Simulation summary

Crystal  Space group  Case  Theory  Bulk modulus [GPa]
AuSnSb (gold tin antimonide)  F-43m, #216  -  HSE06 hybrid DFT  73
Li6SbAs  P4/nmm, #129  2/2 superlattice  DFT (PBEsol)  37
Ba4Ra2As3I3  P-1, #2  -  DFT (PBEsol)  26
Cs3PS3  R3m, #160  -  DFT (PBEsol)  15
MgYPtGe2  I-4m2  -  DFT (PBEsol)  107
AlB3P3As  Pm, #6  -  SevenNet-l3i5 (machine-learned potential)  127
Sc2O2Se  P-3m1  -  rVV10  128
Mg3HgO4 (magnesium mercury oxide)  P4/mmm, #123  -  SevenNet-l3i5 (machine-learned potential)  139
Ca3SnPb2Se6 (calcium tin lead selenide)  C2/m, #12  -  DFT (PBEsol)  53
BaCaZn2Ga2  P-3m1  -  DFT (PBEsol)  47
ScAsSe3  P2_1/m, #11  -  DFT (PBEsol)  38
Hf2NbInC  P4/mmm  -  DFT (PBEsol)  166
intermetallic W2Rh  Fd-3m, #227  -  HSE06 hybrid DFT  265
Mg2CdZnTe4 (magnesium cadmium zinc telluride)  Pmm2, #25  -  PET-OMAD-S (machine-learned potential)  39
RbAlBr5Cl  P1  -  DFT (PBEsol)  5
CaNiAg  Imma  -  MACE-MPA-0 (machine-learned potential)  62